- freestanding (011)-oriented ZrO2 thin film 8 cation layers thick, cut from the ferroelectric orthorhombic Pca2_1 phase, polar axis c, with 1 × (O²⁻ added on the positive face and O²⁻ taken off on the negative face) per 38 Å² cell: HSE06 on r2SCAN+rVV10 geometries (remark: not checked against measurements; includes the effect of the field from its faces' net charge; it may have no barrier to the lower form; rough, as the bare film leaves this phase; only metastable) per-pair energy of adding charges to the surfaces of the bare film (negative means energetically favourable) 2.112 eV
- substrate-free film of 5 cation planes cleaved parallel to (111) from a rhombohedral HfO2 crystal (R3), indexed on a 5.1 × 5.1 × 5.1 Å cell, with 1 × (OH⁻ added on the positive face and H⁺ added on the negative face) per 44 Å² cell, faces named by its polarization as cut: PBEsol on r2SCAN+rVV10 geometries (remark: not checked against measurements; the film left that phase as it relaxed, and what it became depends on the search; rough, as the bare film leaves this phase) reaction energy relative to the bare film per pair of charges added to the surfaces, with uptake of H2O (negative if favorable) -2.244 eV
- free-standing Hf0.5Zr0.5O2 slab (parent phase: tetragonal P42/nmc, orientation: (112), cation layers: 8), indexing cell 3.6 × 3.6 × 5.2 Å, alternate-plane Hf/Zr order, substitution per face: 3 × (2 F for one O) per 37 Å²: PBEsol on r2SCAN+rVV10 geometries (remark: not checked against measurements; the film left that phase as it relaxed, and what it became depends on the search; rough, as the bare film leaves this phase) total-energy change per oxygen atom of the bare film replaced by 2 F, with uptake of HF and release of H2O (exothermic if negative) -1.909 eV